Calculated properties

## α-cristobalite SiO2(101) with 4.9 single silanols per nm², band of the Si-O stretch of OH bonded to Hf and Si (mixed with the bend of OH bonded to Si; motion of the slab's own bonds; 2 modes per cell) at the reacting site after the step O-HfCl3* + H2 → O-HfHCl2* + HCl (earlier: HfCl4 binds at O-H and loses Cl as HCl), 1.6 nm² cell
r2SCAN+rVV10 results
remark: such values missed their lab check in r2SCAN+rVV10; the product may have lower forms; less sure, as it couples to atoms that were held
harmonic wavenumber (intensity-weighted mean): 851 cm-1